Computed values

Formula, Symmetry, Functional, Result, measured
YRh2Pt, R-3m, r2SCAN meta-GGA, states at the Fermi level 0.45 per eV per atom, -
BaMg2AuZn, I4mm, r2SCAN meta-GGA, nearest neighbours (Au–Zn) 2.76 Å; nearest neighbours (Mg–Au) 2.81 Å; nearest neighbours (Ba–Zn) 3.50 Å, -
LaFeIrO6, #149, r2SCAN+U, formation energy -1.9 eV per atom, -
TaV3Ga2, C2/m, r2SCAN meta-GGA, magnetic moment 0.0 μB per atom, -
MgSe, #176, r2SCAN+rVV10 shifted to the HSE06 gap, refractive index at long wavelengths 1.93; electronic permittivity 3.71; refractive index at 589 nm 2.00; birefringence at long wavelengths 0.023; birefringence at 589 nm 0.026; Abbe number 19, "MgSe (rock salt, Fm-3m): refractive index = 2.44 (at 589 nm); MgSe (rock-salt, Fm-3m): electronic permittivity = 5.95"
spinel CdCr2O4, -, r2SCAN with spin–orbit coupling, "orbital moments (spins along a, Cr) -0.026 μB", -
KNaZnP2O7, #14, HSE06 hybrid DFT, calculated least direct gap 6.38 eV; calculated band gap with spin-orbit coupling 6.25 eV, -
AcBr2F, #160, r2SCAN+rVV10, volume 29 Å³ per atom, -
Sr5Np5O18, #2, r2SCAN+U, net spin moment (with spin-orbit coupling) 8.50 μB per formula unit, -
Y4SnCSb, Cmcm, r2SCAN meta-GGA, states at Fermi level with spin-orbit coupling 0.58 per eV per atom, -
Fr8Br4Cl3, #12, r2SCAN+rVV10, nearest neighbours (Fr–Cl) 3.56 Å; nearest neighbours (Fr–Br) 3.62 Å, -
AuGeBi, #5, r2SCAN+rVV10, states at the Fermi level 0.13 per eV per atom, -